Simulation summary

SiO2 on Si(111) (model 2), Si dangling bond (backed by three Si, a centre of the Pb family) near the interface, 1.6 Å into the Si from interface 1, Fermi level at the VBM of Si, against H2 molecules / r²SCAN (remark: one site in one model; not checked against measurements) / ΔE$_f$ (q = +1) from the H-terminated site 1.34 eV / ΔE$_f$ (q = 0) from the H-terminated site 1.15 eV / ΔE$_f$ (q = -1) from the H-terminated site 1.83 eV
Si dangling bond back-bonded to three C atoms near the SiO$_2$/4H-SiC(11$\bar{2}$0) interface, 0.8 Å into the 4H-SiC from interface 1, Fermi level at the VBM of 4H-SiC, against H2 molecules / r²SCAN (remark: one site in one model; not checked against measurements) / ΔE$_f$ (q = +1) from the H-terminated site 0.45 eV / ΔE$_f$ (q = 0) from the H-terminated site 1.57 eV / ΔE$_f$ (q = -1) from the H-terminated site 3.99 eV
an N dangling bond (backed by three Ga) near the interface of Si3N4 on the polar faces of GaN, 1.0 Å into the GaN from interface 2, the N face, (000-1), of GaN against Si3N4, Fermi level at the VBM of GaN, against H2 molecules / r²SCAN (remark: one site in one model; the defect moves or rebonds away from this site; not checked against measurements) / ΔE$_f$ (q = -1) from the H-terminated site 2.21 eV
a Si dangling bond (backed by three Si) near the interface of Al-doped HfO2/SiO2 on Si(001), 0.7 Å into the Si from interface 1, the upper (001) face of Si against SiO2, Fermi level at the VBM of Si, against H2 molecules / HSE (remark: one site in one model; not checked against measurements) / ΔE$_f$ (q = +1) from the H-terminated site 1.08 eV / ΔE$_f$ (q = 0) from the H-terminated site 1.11 eV / ΔE$_f$ (q = -1) from the H-terminated site 1.96 eV